Simulation summary

Task: estimate the PBEsol ΔSCF on r2SCAN+rVV10 geometries result for a surface Si atom (bonded to H and Si, and to 2 F of the adsorbate; 0.8 Å above the adsorbate-free surface's top heavy atom) beside reacted ClF3 (split into Cl (on Si) and 3 × F (on Si)) on Si(100)-(2×1):H with H–Si–Si–H dimers (surface coverage 0.85 nm⁻²) (remark: other products may be lower).
Answer: Si 2p3/2 BE (vs. E_vac of the adsorbate-free surface, one-point calibration to experiment) 106.26 eV and ΔEB(Si 2p3/2) relative to the substrate line 2.27 eV

Q: What does RPBE ΔSCF on r2SCAN+rVV10 geometries give for a surface Si atom (bonded to 4 Ni and Si, and to N of the adsorbate; level with the adsorbate-free surface's top heavy atom) beside intact adsorbed NO on bare, unpassivated NiSi(010) (space group No. 62, Pnma setting, b shortest) (surface coverage 0.89 nm⁻²) (remark: its lab check passed, but had no case like this; the thin slab distorts; the surface is metastable, as it has a lower form; at best metastable, as a reacted form is lower)?
A: The BE(Si 2p3/2) relative to the Fermi edge with single-line experimental calibration is 99.63 eV and the ΔEB(Si 2p3/2) relative to the substrate line is -0.05 eV.